Simulation summary

r²SCAN predicts that a carbon substitutional on oxygen in ordered Hf0.5Zr0.5O2 in No. 7 (on the O site with 2 Hf + 2 Zr neighbours at a mean 2.19 Å, net spin 0 μB at charge +2 and 1 μB at charge +1, in a metastable form at charge +1) (remark: it has rearranged away from the named sites; one charge is never the lowest (negative U); the host also self-traps holes; from an extrapolated curve; such barriers missed their lab check, and real ones can be far lower) has an E_b (Marcus), hole capture, q = +1 of 1.78 eV.

DD-r²SCAN predicts that interstitial hydrogen neighboring a titanium substitutional on silicon in β-Si3N4 in No. 176 (net spin 0 μB at charge -1 and 1 μB at charge -2) (remark: such barriers missed their lab check, and real ones can be far lower) has a Marcus barrier height for electron trapping at the defect with charge -1 of 0.41 eV.

r²SCAN gives Te on O's site in bixbyite In2O3 in Ia-3 (net spin 1 μB at charge +5 and 0 μB at charge +4) (remark: one charge is never the lowest (negative U); it has rearranged away from the named sites; an unsure charge correction; one charge would lose its carrier to a band; such barriers missed their lab check, and real ones can be far lower) a Marcus barrier height for electron trapping at the defect with charge +5 of 0.29 eV.

HISS predicts that a missing silicon atom neighboring a phosphorus substitutional on silicon in zincblende Si0.5Ge0.5 (an ordered alloy, net spin 1 μB at charge 0 and 2 μB at charge -1) (remark: the spin is unsure; the same atoms are lower as another defect; other motions may carry the capture; such barriers missed their lab check, and real ones can be far lower) has a Marcus barrier height for electron trapping at the defect with charge 0 of 0.28 eV.

HISS predicts that a missing oxygen atom neighboring an aluminum substitutional on gallium in monoclinic Ga2O3 (on the O site with 3 Ga neighbours at a mean 1.91 Å and the Ga site with 6 O neighbours at a mean 2.00 Å, net spin 0 μB at charge +2 and 1 μB at charge +1, in a metastable form at charge +2) (remark: one charge is never the lowest (negative U); the pair isn't bound at some charges; one vibration describes it poorly; the host also self-traps holes; from an extrapolated curve; such barriers missed their lab check, and real ones can be far lower) has an E_b (Marcus), hole capture, q = +1 of 0.39 eV.

DD-r²SCAN gives Ca on Ga's site next to a vacancy of Ga in wurtzite GaN in P63mc (net spin 1 μB at charge -1 and 2 μB at charge -2, in a metastable form at charge -2) (remark: one charge is never the lowest (negative U); the pair isn't bound at some charges; from an extrapolated curve; such barriers missed their lab check, and real ones can be far lower) a Marcus barrier height for electron trapping at the defect with charge -1 of 0.09 eV, a hole capture barrier E_b (classical, CCD, initial charge state q = -2) of 1.77 eV and an E_b (Marcus), hole capture, q = -2 of 1.21 eV.

DD-r²SCAN gives Si on Hf's site next to interstitial H in monoclinic HfO2 in P21/c (net spin 0 μB at charge +1 and 1 μB at charge 0) (remark: one charge is never the lowest (negative U); one vibration describes it poorly; other motions may carry the capture; the host also self-traps holes; from an extrapolated curve; such barriers missed their lab check, and real ones can be far lower) an E_b (Marcus), hole capture, q = 0 of 0.39 eV.

HSE predicts that interstitial oxygen neighboring a zirconium substitutional on silicon in low quartz (SiO2) (net spin 1 μB at charge -1 and 0 μB at charge -2, in a metastable form at charge -2) (remark: other motions may carry the capture; the carrier changes its orbital on the way; one vibration describes it poorly; such barriers missed their lab check, and real ones can be far lower) has an E_b (Marcus), hole capture, q = -2 of 0.52 eV.

HSE predicts that a palladium substitutional on cadmium in zincblende CdTe in No. 216 (net spin 2 μB at charge 0 and 1 μB at charge -1) (remark: such barriers missed their lab check, and real ones can be far lower) has a Marcus barrier height for electron trapping at the defect with charge 0 of 0.42 eV and an E_b (Marcus), hole capture, q = -1 of 0.39 eV.

HSE predicts that an aluminum substitutional on germanium in rutile GeO2 in No. 136 (net spin 1 μB at charge 0 and 0 μB at charge -1) (remark: from an extrapolated curve; such barriers missed their lab check, and real ones can be far lower) has a Marcus barrier height for electron trapping at the defect with charge 0 of 1.41 eV, a hole capture barrier E_b (classical, CCD, initial charge state q = -1) of 0.12 eV and an E_b (Marcus), hole capture, q = -1 of 0.16 eV.